Simulation summary

GaAl3P4 (P-43m), Pd on Al's site, an ordered alloy by HSE06 hybrid DFT => distance between Pd and its nearest neighbor P in the +1 charge state 2.33 angstrom, displacement of Pd from the lattice site in charge state +1 0.18 angstrom, distance between Pd and its nearest neighbor P in the -1 charge state 2.37 angstrom, displacement of Pd from the lattice site in charge state -1 0.12 angstrom